DFT results

Within MACE-MPA-0+D3(BJ) (machine-learned potential), monoclinic NaAlP2Se6 in C2 is found to have a lowest optical phonon at the zone centre (negative if imaginary) of 66.63 cm⁻¹. Within r2SCAN, tetragonal Cd5STe4 in I-4m2 is found to have a volume of 33.1 Å³/atom. Within HISS, hexagonal K6AsBi(11-20) surface in P-6m2 (t_film = 8.9 Å) is found to have an electron affinity of 2.55 eV. Within r2SCAN, Sc2GaF9 in P-3m1 (remark: doubtful: two programs disagree under PBEsol) is found to have a mean distance to the nearest neighbour of 1.942 Å and a mean distance from Ga to its 6 nearest neighbours of 1.893 Å. Within MACE-MPA-0 (machine-learned potential), C substituting for O (3-fold site) in PdAgO3 in Cmmm (1 in 18) is found to have a substitution energy of 3.20 eV. Within PBEsol, orthorhombic RaAg2SnSe4(100) surface in I222 (t_film = 10.5 Å) (remark: doubtful: the cells may differ in a second way, such as a distortion that only some of them made, so their differences needn't come from the stated change) is found to have a surface energy of 0.33 J/m2. Within r²SCAN+SOC, Sn substituting for Sb in PdPtSb2 in P-3m1 (1 in 18) is found to have a density of states within about 0.4 eV of the Fermi level of 0.479 states/eV per atom. tetragonal Sr4CaTe5 in I4/mmm was studied in PBEsol, where its elastic constant C13 equals 10.99 GPa, its elastic constant C33 equals 87.79 GPa, its elastic constant C44 equals 15.34 GPa, its Poisson's ratio (Hill average) equals 0.246, its longitudinal speed of sound in a polycrystal equals 3.692 km/s and its transverse speed of sound in a polycrystal equals 2.144 km/s. Within PBEsol, orthorhombic TiCo3Al2 in Cmmm is found to have a bulk modulus of 187 GPa. Within AM05, a neutral titanium-site vacancy (site 1 of 2) in monoclinic Ti2PdSi2 in C2/m (30-site supercell) is found to have a density of states within about 0.4 eV of the Fermi level of 0.624 states/eV per atom. chalcopyrite CuBSe2(110) surface in I-42d (t_film = 9.3 Å) was studied in TASK, where its electron affinity equals 3.42 eV. Within MACE-MPA-0 (machine-learned potential), rhombohedral BaCa2Mg2Sn2(10-11) surface in R-3m (t_film = 8.7 Å) is found to have a surface energy of 0.61 J/m2. A neutral phosphorus-site vacancy (site 2 of 4) in monoclinic GaAlB2P4 in Pm (64-site supercell) was studied in PBEsol, where its net spin moment of the cell equals 1 μB and its largest spin moment on one atom equals 0.093 μB. A neutral fluorine-site vacancy in tetragonal RbK2H2F in I4/mmm (30-site supercell) was studied in r2SCAN, where its net spin moment of the cell equals 1.001 μB and its largest spin moment on one atom equals 0.020 μB. Within r2SCAN, Ti2NbAl9 in I4/mmm is found to have a density of states within about 0.4 eV of the Fermi level of 0.333 states/eV per atom. Within rMS-RPBEl, orthorhombic MnVCo4Sn6 in Immm is found to have a density of states within about 0.4 eV of the Fermi level of 0.636 states/eV per atom, a spin polarisation near the Fermi level of -17.23 % and a largest spin moment on one atom of 3.402 μB.